First-principles data

* CaTaGe in P4/nmm, (101) surface, 10.8 Å film: optPBE-vdW electronic density of states near the Fermi level (within about 0.2 eV) 0.687 states/eV per atom
* CrMoCN(11$\bar{2}$0) in P$\bar{3}$m1, no. 164, d$_{slab}$ = 4.1 Å: DFT (LDA) workfunction 4.6 eV